Relaxed structures from a DFT study of interstitial H near the interface of GeO2 on Ge(110)

They can include metastable forms and reference structures, such as a clean host or a free molecule. Learned potentials proposed many of the starting structures, and made any amorphous part.

A periodic cell (Ge127H5O71, charge +1), relaxed in HSE06:
203
Lattice="11.3532 0 0 0 12.0419 0 -0.2367 0.3268 27.2834" pbc="T T T"
Ge 2.792 2.143 0.712
Ge 8.482 6.147 0.761
Ge 2.628 6.175 0.781
Ge 2.637 10.086 0.762
Ge 8.419 10.11 0.806
Ge 7.085 0.1 0.923
Ge 1.334 0.182 0.868
Ge 1.329 4.093 0.914
Ge 7.194 4.06 0.944
Ge 1.182 8.136 1.017
Ge 7.044 8.119 1.033
Ge 8.533 2.018 1.128
Ge 4.243 2.126 2.729
Ge 4.209 6.131 2.745
Ge 5.566 0.071 2.827
Ge 9.87 6.12 2.838
Ge 4.133 10.112 2.794
Ge 9.81 10.133 2.847
Ge -0.026 0.038 2.917
Ge 5.666 4.13 2.865
Ge 10.028 2.102 2.998
Ge -0.008 4.152 2.955
Ge 5.614 8.134 2.987
Ge 11.236 8.147 3.037
Ge 7.008 0.091 4.832
Ge 2.807 2.111 4.769
Ge 2.825 6.123 4.816
Ge 1.414 0.076 4.886
Ge 8.443 2.099 4.877
Ge 1.414 4.127 4.919
Ge 7.037 4.118 4.891
Ge 8.45 6.12 4.862
Ge 1.383 8.114 4.945
Ge 2.804 10.11 4.862
Ge 8.437 10.145 4.871
Ge 7.033 8.127 4.971
Ge 5.617 0.104 6.844
Ge 4.198 2.107 6.813
Ge -0.048 0.096 6.864
Ge 9.889 2.104 6.864
Ge -0.047 4.117 6.891
Ge 5.624 4.11 6.884
Ge 4.223 6.123 6.853
Ge 9.881 6.116 6.876
Ge -0.055 8.119 6.915
Ge 4.222 10.121 6.866
Ge 9.883 10.13 6.856
Ge 5.638 8.121 6.974
Ge 2.765 2.107 8.819
Ge 7.066 12.141 8.82
Ge 8.479 2.108 8.863
Ge 1.365 4.128 8.895
Ge 7.061 4.11 8.873
Ge 2.793 6.123 8.857
Ge 8.483 6.116 8.91
Ge 1.363 8.111 8.904
Ge 2.775 10.124 8.85
Ge 8.47 10.124 8.866
Ge 1.359 12.134 8.871
Ge 7.061 8.111 8.974
Ge 4.209 2.1 10.8
Ge 5.617 4.107 10.845
Ge 4.235 10.111 10.817
Ge 5.621 12.132 10.784
Ge 9.91 2.137 10.854
Ge -0.042 4.143 10.909
Ge 4.206 6.107 10.874
Ge -0.032 8.12 10.919
Ge 9.893 10.106 10.858
Ge -0.067 12.133 10.874
Ge 9.855 6.129 10.965
Ge 5.634 8.11 10.99
Ge 7.156 12.136 12.676
Ge 2.78 2.075 12.789
Ge 8.456 2.139 12.81
Ge 2.897 10.153 12.841
Ge 1.408 12.092 12.827
Ge 1.366 4.086 12.918
Ge 6.941 4.104 12.896
Ge 2.798 6.109 12.891
Ge 1.449 8.146 12.888
Ge 8.487 10.085 12.856
Ge 8.368 6.117 12.976
Ge 6.98 8.155 13.086
Ge 5.864 0.261 14.681
Ge 9.858 1.947 14.802
Ge 4.193 2.035 14.778
Ge -0.042 8.071 14.826
Ge 9.893 10.044 14.843
Ge 4.354 10.382 14.836
Ge -0.054 12.016 14.782
Ge 11.192 4.009 14.869
Ge 5.439 4.144 14.883
Ge 9.896 6.081 14.91
Ge 4.145 6.245 14.961
Ge 5.515 8.269 15.185
O 7.032 0.342 16.058
O 3.1 1.631 16.122
O 6.722 3.972 16.1
H 9 10.038 16.084
O 3.163 10.706 16.097
O 0.831 4.066 16.346
O 3.007 6.217 16.324
O 0.792 11.955 16.339
O 0.807 8.115 16.387
O 9.076 6.331 16.477
Ge 8.457 1.218 16.659
Ge 2.473 12.164 16.741
O 6.153 8.214 16.852
H 6.341 11.456 17.211
Ge 2.028 7.287 17.283
O 11.13 1.918 17.741
O 5.652 10.939 17.673
O 9.224 12.061 17.73
Ge 6.9 3.688 17.806
O 7.991 2.355 17.907
Ge 0.242 3.57 17.909
Ge 9.14 5.801 18.133
O 2.934 8.534 18.074
Ge 6.119 9.364 18.197
O 10.259 4.527 18.448
O 2.711 0.247 18.453
O 7.567 5.125 18.52
O 1.307 6.316 18.536
O 5.424 3.185 18.586
Ge 10.419 0.716 18.795
O 7.734 9.284 18.861
O 1.525 3.595 19.072
O 9.482 7.106 19.247
O 0.139 11.531 19.407
O 3.815 5.258 19.474
Ge 2.076 5.154 19.59
O 5.095 9.066 19.578
Ge 3.387 8.877 19.718
Ge 1.825 11.706 19.828
Ge 4.783 3.918 20.024
Ge 8.275 8.105 20.012
O 9.875 1.666 20.142
O 6.939 7.077 20.443
O 2.462 10.192 20.375
O 3.156 7.623 20.896
O 3.684 3.024 21.013
O 6.149 4.342 21.013
O 1.953 0.793 21.148
O 1.5 5.425 21.207
O 7.521 0.726 21.304
O 8.786 8.921 21.478
Ge 9.01 1.568 21.616
Ge 6.658 5.872 21.631
O 4.676 0.459 21.694
Ge 3.337 1.554 21.859
Ge 1.991 6.911 21.953
O 8.71 3.185 22.13
O 0.588 7.914 22.188
O 6.326 10.373 22.191
Ge 6.253 12.116 22.295
O 5.332 6.492 22.59
O 8.028 5.697 22.715
Ge 7.731 9.497 22.756
O 10.03 0.905 22.857
O 0.071 10.511 23.132
O 2.884 1.878 23.518
Ge 8.663 4.263 23.468
O 2.678 6.455 23.495
Ge 0.259 8.861 23.597
O 8.586 10.671 23.695
Ge 10.107 11.475 23.734
O 7.21 8.254 23.837
O 6.455 0.714 23.913
Ge 5.753 7.332 24.039
O 10.222 4.604 24.166
O 4.663 3.8 24.375
O 10.158 8.282 24.411
O 4.457 8.382 24.589
O 7.565 3.716 24.748
Ge 3.123 3.064 24.77
O 1.844 4.263 24.844
O 1.548 8.649 24.783
Ge 2.06 6.974 25.02
H 4.049 12.327 25.029
O 0.072 2.274 25.08
Ge 0.132 4.053 25.244
Ge 6.02 4.417 25.269
O 6.143 6.147 25.251
Ge 5.525 12.193 25.293
O 10.396 11.761 25.429
O 0.448 6.277 25.468
O 5.991 10.522 25.613
Ge 10.444 7.374 25.873
H 8.75 2.283 25.999
Ge 4.759 9.356 26.014
Ge 10.93 1.134 26.288
O 3.224 2.284 26.338
O 3.081 6.687 26.394
O 9.084 6.476 26.452
O 3.381 10.275 26.558
O 6.109 1.015 26.69
O 9.253 1.959 26.767
H 9.055 10.416 26.843
O 5.774 4.044 26.942
O -0.203 4.2 26.97
O 10.934 8.465 27.137
O 5.403 8.302 27.219

A periodic cell (Ge127H5O71, charge +1), relaxed in HSE06:
203
Lattice="11.3532 0 0 0 12.0419 0 -0.2367 0.3268 27.2834" pbc="T T T"
Ge 2.789 2.101 0.702
Ge 2.631 6.135 0.79
Ge 8.468 6.116 0.765
Ge 2.671 10.044 0.778
Ge 8.432 10.057 0.798
Ge 1.363 0.117 0.857
Ge 7.129 0.07 0.856
Ge 7.194 4.021 0.938
Ge 1.32 4.055 0.932
Ge 1.196 8.101 1.025
Ge 7.032 8.089 1.033
Ge 8.554 1.995 1.154
Ge 4.251 2.103 2.718
Ge 5.614 0.064 2.793
Ge 4.212 6.098 2.755
Ge 9.864 6.104 2.839
Ge 4.17 10.099 2.797
Ge 9.816 10.114 2.845
Ge 5.674 4.103 2.864
Ge 11.325 12.072 2.904
Ge 11.314 4.116 2.967
Ge 5.618 8.104 2.994
Ge 11.24 8.126 3.039
Ge 9.982 2.071 3.071
Ge 7.008 0.072 4.836
Ge 2.812 2.086 4.76
Ge 2.821 6.102 4.819
Ge 1.41 0.058 4.877
Ge 8.434 2.078 4.948
Ge 1.414 4.102 4.913
Ge 7.035 4.099 4.9
Ge 8.452 6.1 4.868
Ge 1.392 8.102 4.943
Ge 2.815 10.101 4.855
Ge 8.44 10.127 4.868
Ge 7.038 8.107 4.975
Ge 5.612 0.088 6.843
Ge 4.196 2.092 6.809
Ge 9.894 2.088 6.907
Ge -0.044 4.101 6.893
Ge 5.619 4.097 6.887
Ge 4.219 6.11 6.856
Ge 9.887 6.102 6.876
Ge -0.051 8.108 6.912
Ge 4.218 10.107 6.869
Ge 9.884 10.115 6.855
Ge -0.046 12.122 6.865
Ge 5.635 8.108 6.974
Ge 2.764 2.096 8.816
Ge 7.064 12.13 8.818
Ge 8.476 2.098 8.89
Ge 1.367 4.118 8.897
Ge 7.059 4.101 8.875
Ge 2.791 6.114 8.86
Ge 8.482 6.106 8.908
Ge 1.361 8.102 8.904
Ge 2.774 10.112 8.854
Ge 8.468 10.113 8.864
Ge 1.359 12.122 8.873
Ge 7.059 8.101 8.973
Ge 4.207 2.094 10.795
Ge 5.614 4.102 10.845
Ge 4.233 10.106 10.82
Ge 5.619 12.127 10.781
Ge 9.907 2.131 10.874
Ge -0.044 4.136 10.91
Ge 4.204 6.101 10.876
Ge -0.036 8.114 10.916
Ge 9.889 10.1 10.857
Ge -0.071 12.127 10.874
Ge 9.854 6.122 10.962
Ge 5.632 8.103 10.989
Ge 7.152 12.136 12.673
Ge 2.775 2.071 12.781
Ge 8.454 2.139 12.827
Ge 2.889 10.152 12.842
Ge 1.398 12.091 12.83
Ge 1.364 4.083 12.92
Ge 6.938 4.103 12.895
Ge 2.792 6.106 12.89
Ge 1.444 8.144 12.881
Ge 8.48 10.084 12.852
Ge 8.368 6.113 12.972
Ge 6.979 8.15 13.082
Ge 5.858 0.26 14.676
Ge 4.188 2.034 14.769
Ge 9.85 1.96 14.823
Ge -0.047 8.08 14.816
Ge 9.882 10.048 14.84
Ge 4.349 10.38 14.834
Ge -0.069 12.022 14.786
Ge 11.197 4.015 14.879
Ge 5.433 4.143 14.878
Ge 9.896 6.086 14.906
Ge 4.137 6.243 14.96
Ge 5.509 8.265 15.174
O 7.037 0.335 16.043
O 3.081 1.632 16.102
O 6.716 3.957 16.092
H 8.991 10.032 16.082
O 3.161 10.707 16.096
O 3.003 6.225 16.326
O 0.784 11.943 16.338
O 0.842 4.07 16.352
O 0.816 8.141 16.368
O 9.059 6.349 16.462
Ge 8.437 1.233 16.671
Ge 2.465 12.167 16.732
O 6.145 8.203 16.841
H 6.345 11.45 17.187
Ge 2.021 7.302 17.274
O 5.652 10.933 17.645
O 11.154 1.917 17.741
O 9.223 12.074 17.726
Ge 6.865 3.694 17.805
O 7.926 2.337 17.932
Ge 0.237 3.578 17.911
Ge 9.116 5.801 18.112
O 2.929 8.541 18.073
Ge 6.12 9.361 18.178
O 2.709 0.266 18.441
O 10.214 4.504 18.4
O 7.54 5.136 18.501
O 1.271 6.338 18.515
O 5.362 3.235 18.562
Ge 10.425 0.719 18.787
O 7.738 9.277 18.832
O 1.481 3.634 19.115
O 9.471 7.091 19.239
O 0.141 11.533 19.401
O 3.765 5.299 19.505
Ge 2.025 5.204 19.61
O 5.1 9.077 19.563
Ge 3.392 8.898 19.711
Ge 1.827 11.724 19.817
Ge 4.745 3.954 20.02
Ge 8.268 8.104 19.993
O 9.875 1.676 20.125
O 6.921 7.098 20.441
O 2.475 10.216 20.367
O 3.157 7.659 20.904
O 3.663 3.054 21.024
O 6.138 4.357 20.978
O 1.949 0.811 21.136
O 1.415 5.53 21.205
O 7.533 0.682 21.276
O 8.783 8.932 21.45
O 4.679 0.481 21.647
Ge 9.002 1.556 21.595
Ge 6.663 5.874 21.618
Ge 3.337 1.566 21.845
Ge 1.966 6.993 21.959
O 8.665 3.163 22.105
O 0.622 8.067 22.228
O 6.3 10.362 22.168
Ge 6.244 12.108 22.262
O 5.333 6.463 22.593
O 8.061 5.696 22.661
Ge 7.712 9.489 22.721
O 10.044 0.892 22.818
Ge 8.64 4.245 23.439
O 0.101 10.602 23.386
O 2.897 1.867 23.513
O 2.66 6.485 23.483
Ge 0.27 8.916 23.695
O 8.563 10.653 23.672
O 7.203 8.24 23.8
Ge 10.034 11.525 23.794
O 6.446 0.703 23.88
Ge 5.742 7.33 24.029
O 10.223 4.542 24.117
O 4.646 3.824 24.369
O 10.157 8.277 24.441
O 4.448 8.382 24.583
O 7.519 3.756 24.693
Ge 3.129 3.056 24.761
O 1.859 4.274 24.81
O 1.544 8.624 24.879
Ge 2.054 6.938 25.031
H 4.049 12.299 24.995
O 0.181 2.254 25.131
Ge 0.153 4.046 25.183
Ge 6.006 4.438 25.261
O 6.116 6.172 25.269
Ge 5.526 12.177 25.262
O 0.43 6.235 25.438
O 10.086 11.916 25.496
O 6.001 10.508 25.59
Ge 10.437 7.338 25.883
Ge 4.764 9.354 26.005
Ge 10.964 1.118 26.32
O 3.229 2.286 26.331
O 3.074 6.614 26.397
O 9.079 6.436 26.456
O 3.393 10.277 26.559
O 6.071 0.99 26.678
H 9.073 10.311 26.843
O 5.773 4.04 26.932
O -0.22 4.218 26.931
O 9.61 2.245 27.04
H 10.124 3.129 27.076
O 5.385 8.302 27.226
O 10.938 8.413 27.156

A periodic cell (Ge127H5O71, net moment 1 μB), relaxed in HSE06:
203
Lattice="11.3532 0 0 0 12.0419 0 -0.2367 0.3268 27.2834" pbc="T T T"
Ge 2.711 2.123 0.699
Ge 2.596 6.203 0.751
Ge 8.361 10.087 0.85
Ge 1.307 0.119 0.874
Ge 7.212 3.98 0.929
Ge 1.281 4.117 0.864
Ge 8.483 6.076 0.882
Ge 2.63 10.055 0.852
Ge 7.049 0.098 0.951
Ge 8.603 1.943 1.011
Ge 1.117 8.133 1.038
Ge 7.072 8.046 1.125
Ge 4.177 2.114 2.731
Ge 4.188 6.111 2.731
Ge 5.641 4.086 2.83
Ge 5.532 0.073 2.852
Ge 11.307 4.127 2.944
Ge 9.812 6.077 2.937
Ge 4.116 10.1 2.863
Ge 9.785 10.136 2.869
Ge 11.318 12.074 2.941
Ge 9.973 2.076 2.987
Ge 5.579 8.119 3.025
Ge 11.168 8.117 3.059
Ge 2.771 2.087 4.788
Ge 2.799 6.098 4.808
Ge 1.376 0.06 4.922
Ge 6.979 0.086 4.852
Ge 8.426 2.088 4.888
Ge 1.382 4.104 4.911
Ge 6.998 4.095 4.883
Ge 1.353 8.091 4.946
Ge 2.765 10.096 4.904
Ge 8.404 10.133 4.888
Ge 8.419 6.091 4.95
Ge 7.01 8.104 5
Ge 4.171 2.088 6.825
Ge 5.594 0.089 6.863
Ge 9.861 2.091 6.88
Ge 5.6 4.088 6.887
Ge 11.286 4.099 6.899
Ge 4.198 6.104 6.852
Ge 9.857 6.093 6.94
Ge 11.274 8.097 6.927
Ge 4.198 10.104 6.893
Ge 9.856 10.109 6.87
Ge 11.271 12.122 6.892
Ge 5.613 8.104 6.996
Ge 2.747 2.088 8.834
Ge 7.049 12.124 8.834
Ge 8.46 2.095 8.879
Ge 1.349 4.109 8.903
Ge 7.037 4.093 8.883
Ge 2.775 6.105 8.861
Ge 1.345 8.095 8.914
Ge 2.755 10.109 8.874
Ge 8.45 10.103 8.882
Ge 1.335 12.118 8.891
Ge 8.463 6.095 8.959
Ge 7.041 8.09 8.992
Ge 4.193 2.082 10.81
Ge 4.22 10.096 10.834
Ge 5.609 12.116 10.798
Ge 9.895 2.123 10.868
Ge -0.054 4.127 10.923
Ge 5.601 4.089 10.86
Ge 4.19 6.09 10.879
Ge -0.044 8.103 10.934
Ge 9.878 10.088 10.871
Ge -0.084 12.117 10.893
Ge 9.843 6.111 10.998
Ge 5.617 8.092 11.003
Ge 7.148 12.123 12.685
Ge 2.768 2.057 12.798
Ge 8.448 2.127 12.826
Ge 1.396 12.073 12.841
Ge 1.358 4.069 12.932
Ge 6.929 4.089 12.912
Ge 2.788 6.091 12.898
Ge 1.44 8.131 12.9
Ge 2.89 10.138 12.858
Ge 8.476 10.069 12.868
Ge 8.361 6.097 13.001
Ge 6.972 8.136 13.092
Ge 5.86 0.256 14.687
Ge 9.859 1.939 14.81
Ge 4.183 2.024 14.781
Ge -0.048 8.058 14.839
Ge 4.354 10.371 14.846
Ge -0.063 12 14.795
Ge 11.199 3.995 14.893
Ge 5.432 4.127 14.903
Ge 9.894 6.063 14.925
Ge 9.881 10.029 14.855
Ge 4.137 6.229 14.964
Ge 5.511 8.252 15.178
O 7.039 0.356 16.057
O 3.09 1.623 16.127
O 6.701 3.934 16.132
H 8.993 10.017 16.1
O 3.148 10.696 16.092
O 2.991 6.206 16.322
O 0.83 4.041 16.377
O 0.799 8.113 16.402
O 0.783 11.948 16.354
O 9.06 6.299 16.485
Ge 8.47 1.214 16.67
Ge 2.468 12.154 16.744
O 6.173 8.186 16.836
H 6.356 11.457 17.17
Ge 2.03 7.287 17.287
O 5.663 10.916 17.601
O 9.235 12.038 17.723
O 11.143 1.896 17.784
Ge 6.898 3.66 17.837
O 7.999 2.334 17.934
Ge 0.242 3.552 17.943
Ge 9.135 5.779 18.142
O 2.961 8.533 18.051
Ge 6.152 9.36 18.158
O 2.733 0.235 18.451
O 10.248 4.502 18.463
O 7.566 5.101 18.538
O 1.309 6.324 18.545
O 5.439 3.157 18.645
Ge 10.436 0.661 18.802
O 7.772 9.295 18.813
O 1.503 3.608 19.127
O 9.498 7.1 19.227
O 0.175 11.476 19.376
O 3.808 5.236 19.466
O 5.136 9.092 19.545
Ge 2.07 5.173 19.617
Ge 3.433 8.883 19.689
Ge 1.85 11.692 19.828
Ge 8.291 8.114 19.974
Ge 4.781 3.919 20.062
O 9.893 1.542 20.184
O 6.947 7.083 20.365
O 2.51 10.186 20.374
O 3.232 7.598 20.832
O 3.685 3.024 21.048
O 1.959 0.795 21.132
O 6.124 4.39 21.059
O 1.509 5.491 21.232
O 7.477 0.804 21.371
O 8.8 8.916 21.439
Ge 9.001 1.588 21.644
Ge 6.676 5.932 21.611
O 4.672 0.438 21.685
Ge 3.343 1.537 21.872
Ge 2.061 6.976 21.943
O 8.789 3.269 21.986
O 0.732 8.092 22.11
O 6.339 10.374 22.173
Ge 6.237 12.112 22.346
O 5.394 6.623 22.572
O 8.079 5.743 22.651
Ge 7.777 9.536 22.723
O 9.98 1.075 22.985
O 0.169 10.769 22.982
Ge 8.587 4.24 23.387
O 2.912 1.839 23.534
O 2.758 6.557 23.483
Ge 0.464 9.137 23.465
O 8.617 10.813 23.513
Ge 10.152 11.571 23.732
O 7.29 8.325 23.86
O 6.362 0.689 23.973
Ge 5.831 7.393 24.056
O 10.07 4.52 24.303
O 10.34 8.675 24.301
O 4.514 3.945 24.379
O 7.372 3.698 24.519
O 4.512 8.402 24.636
O 1.754 8.917 24.645
O 1.694 4.211 24.685
Ge 3.039 3.084 24.752
Ge 2.185 7.223 24.973
H 3.97 12.213 25.057
O 0.167 2.102 25.215
Ge 0.06 3.841 25.223
Ge 5.946 4.447 25.224
O 6.193 6.167 25.224
O 0.569 6.568 25.322
O 10.407 11.65 25.443
Ge 5.445 12.149 25.356
H 9.356 5.787 25.472
Ge 10.584 7.638 25.678
O 6.005 10.505 25.685
O 9.163 6.645 25.89
Ge 4.806 9.316 26.114
O 3.185 2.351 26.334
Ge 10.804 1.02 26.41
O 3.104 6.834 26.4
O 3.421 10.206 26.679
O 5.917 0.973 26.787
O 9.335 1.889 26.839
O 5.788 4.058 26.9
O -0.221 4.368 26.871
H 9.003 10.394 26.889
O 10.883 8.545 27.126
O 5.484 8.212 27.244

A periodic cell (Ge127H5O71, charge -1), relaxed in HSE06:
203
Lattice="11.3532 0 0 0 12.0419 0 -0.2367 0.3268 27.2834" pbc="T T T"
O 5.711 7.866 0.002
Ge 2.697 2.092 0.695
Ge 2.597 6.167 0.749
Ge 1.258 4.097 0.818
Ge 8.571 6.081 0.813
Ge 2.572 9.992 0.818
Ge 1.292 0.084 0.88
Ge 7.075 0.092 0.947
Ge 8.322 10.036 0.874
Ge 8.582 1.977 1.034
Ge 7.224 4.052 1.02
Ge 1.038 8.042 0.952
Ge 7.067 7.963 1.185
Ge 4.14 2.088 2.743
Ge 4.173 6.088 2.745
Ge 5.5 0.045 2.817
Ge 4.06 10.07 2.85
Ge 5.602 4.047 2.851
Ge 11.277 4.117 2.918
Ge 9.756 6.056 2.928
Ge 9.77 10.111 2.871
Ge 9.964 2.051 2.999
Ge 5.54 8.115 3.037
Ge 11.139 8.08 3.023
Ge 11.304 12.049 2.95
Ge 6.949 0.062 4.83
Ge 2.739 2.065 4.794
Ge 2.771 6.081 4.805
Ge 8.4 2.067 4.887
Ge 1.354 4.088 4.89
Ge 6.97 4.076 4.893
Ge 1.327 8.076 4.916
Ge 2.738 10.081 4.907
Ge 8.381 10.11 4.886
Ge 1.349 12.081 4.935
Ge 8.396 6.072 4.951
Ge 6.979 8.084 5.004
Ge 4.148 2.074 6.825
Ge 4.175 6.09 6.847
Ge 9.832 2.075 6.881
Ge 5.578 4.073 6.894
Ge 11.259 4.084 6.884
Ge 9.83 6.079 6.936
Ge 11.25 8.082 6.906
Ge 4.177 10.089 6.893
Ge 9.828 10.093 6.871
Ge 5.573 12.116 6.852
Ge 11.241 12.107 6.899
Ge 5.592 8.09 7.003
Ge 2.725 2.077 8.832
Ge 7.027 12.113 8.827
Ge 8.438 2.084 8.884
Ge 1.325 4.098 8.89
Ge 7.016 4.083 8.888
Ge 2.753 6.095 8.855
Ge 1.322 8.086 8.897
Ge 2.735 10.1 8.873
Ge 8.428 10.092 8.885
Ge 1.312 12.107 8.893
Ge 8.445 6.085 8.957
Ge 7.019 8.079 8.997
Ge 4.173 2.076 10.809
Ge 4.2 10.091 10.835
Ge 5.591 12.111 10.795
Ge 9.875 2.117 10.872
Ge -0.071 4.12 10.916
Ge 5.581 4.084 10.861
Ge 4.168 6.084 10.875
Ge -0.061 8.099 10.924
Ge 9.857 10.083 10.874
Ge 11.251 12.111 10.898
Ge 9.827 6.106 10.992
Ge 5.597 8.086 11.006
Ge 7.13 12.123 12.685
Ge 2.753 2.054 12.799
Ge 8.434 2.127 12.834
Ge 1.38 12.071 12.846
Ge 1.342 4.066 12.926
Ge 6.913 4.088 12.911
Ge 2.769 6.09 12.892
Ge 1.426 8.134 12.891
Ge 2.881 10.139 12.866
Ge 8.457 10.068 12.872
Ge 8.348 6.095 12.994
Ge 6.955 8.133 13.092
Ge 5.854 0.262 14.695
Ge 9.849 1.947 14.821
Ge 4.17 2.027 14.783
Ge -0.059 8.066 14.831
Ge -0.077 12.005 14.8
Ge 11.193 4.002 14.894
Ge 5.417 4.131 14.898
Ge 9.884 6.071 14.913
Ge 9.866 10.034 14.858
Ge 4.346 10.376 14.859
Ge 4.118 6.231 14.956
Ge 5.498 8.248 15.177
O 7.051 0.368 16.053
O 3.07 1.631 16.125
O 6.69 3.94 16.123
H 8.988 10.022 16.11
O 3.134 10.709 16.098
O 2.972 6.21 16.314
O 0.835 4.048 16.372
O 0.795 8.128 16.391
O 0.766 11.947 16.36
O 9.038 6.326 16.463
Ge 8.47 1.23 16.692
Ge 2.449 12.165 16.75
O 6.162 8.165 16.833
H 6.372 11.45 17.143
Ge 2.023 7.299 17.28
O 5.668 10.897 17.539
O 11.15 1.913 17.79
Ge 6.879 3.681 17.832
O 9.231 12.074 17.77
O 7.978 2.354 17.941
Ge 0.237 3.574 17.94
O 2.97 8.54 18.033
Ge 9.117 5.801 18.119
Ge 6.159 9.356 18.14
O 10.22 4.511 18.414
O 2.716 0.257 18.454
O 7.547 5.13 18.515
O 1.292 6.345 18.537
O 5.415 3.186 18.631
Ge 10.425 0.72 18.85
O 7.778 9.297 18.789
O 1.472 3.643 19.147
O 9.5 7.114 19.202
O 0.164 11.535 19.431
O 3.787 5.25 19.451
O 5.141 9.131 19.529
Ge 2.053 5.207 19.628
Ge 3.44 8.903 19.672
Ge 1.852 11.722 19.849
Ge 8.296 8.124 19.964
Ge 4.772 3.95 20.059
O 9.895 1.655 20.201
O 6.954 7.095 20.359
O 2.507 10.198 20.353
O 3.266 7.606 20.801
O 6.128 4.418 21.027
O 3.69 3.044 21.052
O 2.006 0.806 21.16
O 1.505 5.549 21.238
O 7.552 0.722 21.346
O 8.826 8.927 21.415
O 4.736 0.466 21.64
Ge 6.729 5.93 21.611
Ge 8.999 1.633 21.675
Ge 3.401 1.548 21.885
Ge 2.107 7.02 21.947
O 8.577 3.25 22.058
O 0.829 8.188 22.113
O 6.362 10.356 22.172
Ge 6.282 12.098 22.326
O 8.166 5.766 22.591
O 5.458 6.618 22.59
Ge 7.82 9.542 22.716
O 10.035 1.108 22.969
O 0.257 10.84 23.053
Ge 8.719 4.32 23.425
O 2.85 6.595 23.459
Ge 0.541 9.193 23.5
O 8.671 10.836 23.463
O 3.02 1.823 23.56
Ge 10.188 11.613 23.74
O 10.392 4.287 23.915
O 7.327 8.35 23.865
O 6.399 0.664 23.957
Ge 5.876 7.408 24.069
O 10.402 8.719 24.27
O 4.684 3.861 24.411
O 7.58 3.835 24.665
O 1.851 4.192 24.725
O 4.554 8.414 24.651
O 1.821 8.928 24.68
Ge 3.177 3.056 24.796
Ge 2.228 7.217 24.954
O 0.614 6.525 25.134
H 4.019 12.178 25.055
Ge 0.172 3.843 25.153
O 9.19 6.463 25.194
O 0.281 2.098 25.294
Ge 6.065 4.469 25.288
O 6.202 6.203 25.263
Ge 5.495 12.127 25.353
Ge 10.546 7.486 25.503
O 10.348 11.706 25.462
O 6.042 10.488 25.723
H 8.77 6.23 26.043
Ge 4.832 9.304 26.148
Ge 10.8 1.055 26.438
O 3.274 2.312 26.378
O 3.108 6.813 26.4
O 3.45 10.211 26.704
O 5.992 0.979 26.754
O -0.188 4.433 26.771
O 9.362 1.964 26.878
H 8.997 10.327 26.934
O 5.835 4.088 26.954
O 10.808 8.284 27.04
